r²SCAN predicts that ZrRu2C (R-3m) has a theoretical energy band gap of 0.00 eV.